Calculated properties

Be-doped polar orthorhombic HfO<sub>2</sub> (Pca2₁) with Be on 9.38% of cation sites and charge-compensating vacancies on 4.69% of O sites, zero external stress, single Hf<sub>29</sub>Be<sub>3</sub>O<sub>61</sub> SQS cell, lowest-lying free (unconstrained) switching path found, 32-f.u. cell by r2SCAN+rVV10 (remark: not checked against measurements; the polar phase is strongly distorted; a more distorted form of the stress-free polar phase is lower) -> switching barrier 41.0 meV per formula unit
polar Pca2₁ HfO<sub>2</sub> with cation-site fractions of 12.5% Al and 12.5% Nb, at zero stress, one Hf<sub>24</sub>Al<sub>4</sub>Nb<sub>4</sub>O<sub>64</sub> SQS realization, spatially uniform switching, roles of polar and spacer layers exchanged by LDA (remark: not checked against measurements) -> switching barrier 54.6 meV per formula unit, energy of the reversed state relative to the start, with the dopants left in place 10.3 meV per formula unit, spontaneous polarization (half the charge switched along c) 47.5 μC/cm²
wurtzite-structure GaN with 25% of its cation sites occupied by Sc, film orientation (0001), +3% biaxial strain, single quasi-random Ga<sub>36</sub>Sc<sub>12</sub>N<sub>48</sub> supercell, lowest unconstrained path located for switching 48 formula units by PBEsol (remark: not checked against measurements) -> switching barrier 70.4 meV per formula unit
wurtzite-structure GaN with 8.33% of its cation sites occupied by Sc, film orientation (0001), -3% biaxial strain, single quasi-random Ga<sub>44</sub>Sc<sub>4</sub>N<sub>48</sub> supercell, lowest unconstrained path located for switching 48 formula units by HSE06 on r2SCAN+rVV10 geometries (remark: not checked against measurements) -> switching barrier 111.6 meV per formula unit
Ca-doped polar orthorhombic ZrO<sub>2</sub> (Pca2₁) with Ca on 3.12% of cation sites and charge-compensating vacancies on 1.56% of O sites, uniform switching with polar-spacer interchange, (001) film, ε<sub>biax</sub> = -2%, one quasirandom Zr<sub>31</sub>CaO<sub>63</sub> cell by HSE06 on r2SCAN+rVV10 geometries (remark: not checked against measurements) -> switching barrier 43.0 meV per formula unit
polar orthorhombic (Pca21) HfO2 with Y on 6.25% of the cation sites and F on 3.12% of the anion sites, stress-free, one quasi-random Hf30Y2O62F2 cell, uniform polarization reversal with oxygen crossing the cation planes, through Pbcm by LDA (remark: not checked against measurements) -> switching barrier 153.7 meV per formula unit, energy of the reversed state relative to the start, with the dopants left in place -0.1 meV per formula unit, spontaneous polarization (half the charge switched along c) 65.6 μC/cm²
polar orthorhombic Hf<sub>0.5</sub>Zr<sub>0.5</sub>O<sub>2</sub> with Ce substituting for 6.25% of the cations, uniform switching with polar-spacer interchange, (001) film, ε<sub>biax</sub> = -2%, one quasirandom Hf<sub>15</sub>Zr<sub>15</sub>Ce<sub>2</sub>O<sub>64</sub> cell by r2SCAN (remark: not checked against measurements) -> switching barrier 52.3 meV per formula unit, energy of the reversed state relative to the start, with the dopants left in place -0.5 meV per formula unit, spontaneous polarization (half the charge switched along c) 55.8 μC/cm²
wurtzite GaN co-doped with Ca (8.33% of cation sites) and Ge (8.33% of cation sites), 0 GPa, one Ga<sub>40</sub>Ca<sub>4</sub>Ge<sub>4</sub>N<sub>48</sub> quasirandom supercell, spatially uniform +P to −P switching through P6_3/mmc by LDA (remark: not checked against measurements) -> switching barrier 406.4 meV per formula unit, energy of the reversed state relative to the start, with the dopants left in place 2.8 meV per formula unit, spontaneous polarization (half the charge switched along c) 133.1 μC/cm²
wurtzite-structure Al<sub>0.67</sub>Sc<sub>0.33</sub>N with 16.7% of its cation sites occupied by Gd, zero external stress, single Al<sub>24</sub>Sc<sub>16</sub>Gd<sub>8</sub>N<sub>48</sub> SQS cell, lowest-lying free (unconstrained) switching path found, 48-f.u. cell by HSE06 on r2SCAN+rVV10 geometries (remark: not checked against measurements) -> switching barrier 40.9 meV per formula unit
Lu-doped polar orthorhombic Hf<sub>0.5</sub>Zr<sub>0.5</sub>O<sub>2</sub> (Pca2₁) with Lu on 12.5% of cation sites and charge-compensating vacancies on 3.12% of O sites, unstressed, one Hf<sub>14</sub>Zr<sub>14</sub>Lu<sub>4</sub>O<sub>62</sub> SQS, uniform polarization inversion, polar → tetragonal → reversed polar by PBEsol (remark: not checked against measurements) -> switching barrier 26.1 meV per formula unit, energy of the reversed state relative to the start, with the dopants left in place 24.2 meV per formula unit, spontaneous polarization (half the charge switched along c) 38.1 μC/cm²
Sr-doped polar orthorhombic ZrO<sub>2</sub> (Pca2₁) with Sr on 3.12% of cation sites and charge-compensating vacancies on 1.56% of O sites, uniform switching with polar-spacer interchange, (001) film, ε<sub>biax</sub> = -3%, one quasirandom Zr<sub>31</sub>SrO<sub>63</sub> cell by LDA (remark: not checked against measurements) -> switching barrier 46.0 meV per formula unit, energy of the reversed state relative to the start, with the dopants left in place 30.1 meV per formula unit, spontaneous polarization (half the charge switched along c) 58.7 μC/cm²
polar orthorhombic (Pca21) ZrO2 with Sc on 6.25% of the cation sites and compensating vacancies on 1.56% of the O sites, (111) film at +3% biaxial strain, one quasi-random Zr30Sc2O63 cell, lowest unconstrained path found for polarization reversal in 32 formula units by PBEsol (remark: not checked against measurements; the polar phase is strongly distorted; its saddle is one of uniform reversal) -> switching barrier 12.5 meV per formula unit
wurtzite AlN co-doped with Ca (25% of cation sites) and Ta (12.5% of cation sites), 0 GPa, one Al<sub>30</sub>Ca<sub>12</sub>Ta<sub>6</sub>N<sub>48</sub> quasirandom supercell, spatially uniform +P to −P switching through P6_3/mmc by r2SCAN (remark: not checked against measurements) -> switching barrier 175.1 meV per formula unit, energy of the reversed state relative to the start, with the dopants left in place 19.9 meV per formula unit, spontaneous polarization (half the charge switched along c) 115.7 μC/cm²
Co-doped polar orthorhombic HfO<sub>2</sub> (Pca2₁) with Co on 9.38% of cation sites and charge-compensating vacancies on 4.69% of O sites, zero external stress, single Hf<sub>29</sub>Co<sub>3</sub>O<sub>61</sub> SQS cell, lowest-lying free (unconstrained) switching path found, 32-f.u. cell by LDA (remark: not checked against measurements) -> switching barrier 7.8 meV per formula unit
polar orthorhombic (Pca21) HfO2 with In on 3.12% of the cation sites and Nb on 3.12% of the cation sites, stress-free, one quasi-random Hf30InNbO64 cell, uniform polarization reversal through the tetragonal structure by PBEsol (remark: not checked against measurements) -> switching barrier 73.6 meV per formula unit, energy of the reversed state relative to the start, with the dopants left in place -0.7 meV per formula unit, spontaneous polarization (half the charge switched along c) 54.3 μC/cm²
polar o-phase (Pca21) Hf<sub>0.25</sub>Zr<sub>0.75</sub>O<sub>2</sub> containing uncompensated O vacancies at a site concentration of 4.69%, zero stress, one Zr<sub>24</sub>Hf<sub>8</sub>O<sub>61</sub> SQS supercell, coherent switching, oxygen moving across the cation planes, Pbcm pathway by PBEsol (remark: not checked against measurements) -> switching barrier 110.4 meV per formula unit, energy of the reversed state relative to the start, with the dopants left in place 3.1 meV per formula unit, spontaneous polarization (half the charge switched along c) 63.4 μC/cm²
polar Pca2₁ ZrO<sub>2</sub> with cation-site fractions of 3.12% Ga and 3.12% Ta, unstressed, one Zr<sub>30</sub>GaTaO<sub>64</sub> SQS, uniform polarization inversion, polar → tetragonal → reversed polar by r2SCAN (remark: not checked against measurements) -> switching barrier 28.4 meV per formula unit, energy of the reversed state relative to the start, with the dopants left in place 0.3 meV per formula unit, spontaneous polarization (half the charge switched along c) 48.8 μC/cm²
polar orthorhombic (Pca21) ZrO2 with Sm on 6.25% of the cation sites and compensating vacancies on 1.56% of the O sites, stress-free, one quasi-random Zr30Sm2O63 cell, uniform polarization reversal with the polar and spacer layers swapping roles by HSE06 on r2SCAN+rVV10 geometries (remark: not checked against measurements) -> switching barrier 32.9 meV per formula unit
Pb-doped polar orthorhombic Hf<sub>0.5</sub>Zr<sub>0.5</sub>O<sub>2</sub> (Pca2₁) with Pb on 3.12% of cation sites and charge-compensating vacancies on 1.56% of O sites, zero stress, one Zr<sub>16</sub>Hf<sub>15</sub>PbO<sub>63</sub> SQS supercell, coherent switching, oxygen moving across the cation planes, Pbcm pathway by LDA (remark: not checked against measurements) -> switching barrier 140.8 meV per formula unit, energy of the reversed state relative to the start, with the dopants left in place 0.8 meV per formula unit, spontaneous polarization (half the charge switched along c) 65.1 μC/cm²
Al,Ge-codoped polar orthorhombic (Pca2_1) ZrO<sub>2</sub> with Al on 6.25% and Ge on 3.12% of the cation sites and compensating vacancies on 1.56% of the O sites, zero stress, one Zr<sub>29</sub>Al<sub>2</sub>GeO<sub>63</sub> SQS supercell, coherent switching, oxygen moving across the cation planes, Pbcm pathway by HSE06 on r2SCAN+rVV10 geometries (remark: not checked against measurements; the polar phase is strongly distorted) -> switching barrier 183.1 meV per formula unit
wurtzite GaN with Ca on 16.7% of the cation sites and Si on 16.7% of the cation sites, stress-free, one quasi-random Ga32Ca8Si8N48 cell, uniform polarization reversal through the layered hexagonal structure by LDA (remark: not checked against measurements) -> switching barrier 388.2 meV per formula unit, energy of the reversed state relative to the start, with the dopants left in place -2.7 meV per formula unit, spontaneous polarization (half the charge switched along c) 129.7 μC/cm²
polar orthorhombic (Pca21) Hf0.5Zr0.5O2, stress-free, one quasi-random Hf16Zr16O64 cell, lowest unconstrained path found for polarization reversal in 32 formula units by r2SCAN+rVV10 (remark: not checked against measurements) -> switching barrier 56.8 meV per formula unit
wurtzite GaN co-doped with Zn (12.5% of cation sites) and Ti (12.5% of cation sites), 0 GPa, one Ga<sub>36</sub>Zn<sub>6</sub>Ti<sub>6</sub>N<sub>48</sub> quasirandom supercell, spatially uniform +P to −P switching through P6_3/mmc by LDA (remark: not checked against measurements) -> switching barrier 321.2 meV per formula unit, energy of the reversed state relative to the start, with the dopants left in place -1.4 meV per formula unit, spontaneous polarization (half the charge switched along c) 133.3 μC/cm²
polar orthorhombic (Pca21) ZrO2 with Ti on 6.25% of the cation sites, (001) film at +1% biaxial strain, one quasi-random Zr30Ti2O64 cell, uniform polarization reversal with the polar and spacer layers swapping roles by r2SCAN+rVV10 (remark: not checked against measurements; the path passes a structure below both polar states) -> switching barrier 18.9 meV per formula unit
Al-doped polar orthorhombic HfO<sub>2</sub> (Pca2₁) with Al on 6.25% of cation sites and charge-compensating vacancies on 1.56% of O sites, uniform switching with polar-spacer interchange, (111) film, ε<sub>biax</sub> = +2%, one quasirandom Hf<sub>30</sub>Al<sub>2</sub>O<sub>63</sub> cell by HSE06 on r2SCAN+rVV10 geometries (remark: not checked against measurements; may be too low, as this method's own top may lie elsewhere; another path to the same state is lower) -> switching barrier 28.0 meV per formula unit
wurtzite AlN with Gd on 8.33% of the cation sites, (0001) film at +3% biaxial strain, one quasi-random Al44Gd4N48 cell, lowest unconstrained path found for polarization reversal in 48 formula units by r2SCAN+rVV10 (remark: not checked against measurements) -> switching barrier 62.0 meV per formula unit
Be-doped polar orthorhombic HfO<sub>2</sub> (Pca2₁) with Be on 6.25% of cation sites and charge-compensating vacancies on 3.12% of O sites, zero external stress, single Hf<sub>30</sub>Be<sub>2</sub>O<sub>62</sub> SQS cell, lowest-lying free (unconstrained) switching path found, 32-f.u. cell by r2SCAN+rVV10 (remark: not checked against measurements) -> switching barrier 41.4 meV per formula unit
polar orthorhombic Hf<sub>0.5</sub>Zr<sub>0.5</sub>O<sub>2</sub> with Ce substituting for 3.12% of the cations, zero external stress, single Zr<sub>16</sub>Hf<sub>15</sub>CeO<sub>64</sub> SQS cell, lowest-lying free (unconstrained) switching path found, 32-f.u. cell by HSE06 on r2SCAN+rVV10 geometries (remark: not checked against measurements; its saddle is one of uniform reversal) -> switching barrier 51.9 meV per formula unit
Pb-doped polar orthorhombic HfO<sub>2</sub> (Pca2₁) with Pb on 3.12% of cation sites and charge-compensating vacancies on 1.56% of O sites, zero stress, one Hf<sub>31</sub>PbO<sub>63</sub> SQS supercell, coherent switching, oxygen moving across the cation planes, Pbcm pathway by HSE06 on r2SCAN+rVV10 geometries (remark: not checked against measurements) -> switching barrier 188.8 meV per formula unit
Gd-doped polar orthorhombic ZrO<sub>2</sub> (Pca2₁) with Gd on 6.25% of cation sites and charge-compensating vacancies on 1.56% of O sites, uniform switching with polar-spacer interchange, (001) film, ε<sub>biax</sub> = +3%, one quasirandom Zr<sub>30</sub>Gd<sub>2</sub>O<sub>63</sub> cell by r2SCAN+rVV10 (remark: not checked against measurements; the path passes a structure below both polar states) -> switching barrier 5.9 meV per formula unit
polar orthorhombic (Pca21) HfO2 with Al on 6.25% of the cation sites and Ta on 6.25% of the cation sites, stress-free, one quasi-random Hf28Al2Ta2O64 cell, lowest unconstrained path found for polarization reversal in 32 formula units by r2SCAN+rVV10 (remark: not checked against measurements) -> switching barrier 40.2 meV per formula unit
Gd,Ga-codoped polar orthorhombic (Pca2_1) Hf<sub>0.5</sub>Zr<sub>0.5</sub>O<sub>2</sub> with Gd on 3.12% and Ga on 3.12% of the cation sites and compensating vacancies on 1.56% of the O sites, at zero stress, one Hf<sub>15</sub>Zr<sub>15</sub>GdGaO<sub>63</sub> SQS realization, spatially uniform switching, roles of polar and spacer layers exchanged by HSE06 on r2SCAN+rVV10 geometries (remark: not checked against measurements) -> switching barrier 39.0 meV per formula unit